According to r²SCAN, a neutral ruthenium vacancy (next to 1 Pt, 5 Ru and 7 Ta) in PtRu$_6$Ta$_5$ (C2/m) (24-atom cell) has a mean density of states in a window of roughly ±0.4 eV centred on E$_F$ of 0.554 states/eV per atom.

According to r²SCAN, the (100) surface of Ga2AlNP2 (I-4m2) (3.6 Å film) has a calculated VBM–CBM gap of 1.6 eV.

According to r²SCAN, the (001) surface of MgIr2O6 (P42/mnm) (4.6 Å film) has a vacuum work function of 5.2 eV.

At the r2SCAN+SOC level, a zinc atom occupying a niobium lattice site in Cr3Si-type AlNb$_3$ (1 in 24) shows a mean density of states in a window of roughly ±0.4 eV centred on E$_F$ of 0.978 states/eV per atom.

According to rMS-RPBEl, CrMoAsP$_3$ (Cm) has a mean density of states in a window of roughly ±0.4 eV centred on E$_F$ of 0.350 states/eV per atom.

At the r2SCAN+D3(BJ) level, the (111) surface of Rh$_6$Mg$_2$C (Fm$\bar{3}$m) (13.6 Å film) shows a vacuum work function of 4.7 eV.

According to r²SCAN, SnZnCu$_2$Se$_4$ (I$\bar{4}$2m) has a lattice parameter a of 5.690 Å and a cell parameter along the c axis of 11.42 Å. Experiment gives SnZnCu2Se4 (I-42m) a = 5.681, c = 11.34 Å (stannite, 300 K).

At the HSE06 level, Cr substituting for Mg in bridgmanite (MgSiO3) (Pnma) (1 in 8) (remark: doubtful: it includes the strain energy of another functional's geometry) shows a substitution energy E$_{sub}$ of 2.9 eV.